Calculations on ordered K0.5Na0.5CrF4 in Immm, No. 71 with PBEsol (remark: doubtful) yield a hole mass (harmonic mean over directions) of 8.043 m_e.